DFT results

## MoFe2Al (Fm-3m), Cr substituting for Mo, 1 in 8
DFT (PBEsol) results
remark: not the ground state
lattice constant a: 5.760 Å
mean distance from the doped site to its 8 nearest neighbours: 2.485 Å
change in volume per atom: -1.066 %

## CdZn3S4 (P-4m2), Ga substituting for Zn (site 1 of 2), 1 in 12
DFT (r2SCAN) results
lattice constant a: 3.897 Å
lattice constant c: 11.16 Å
mean distance from the doped site to its 4 nearest neighbours: 2.414 Å
change in volume per atom: 1.362 %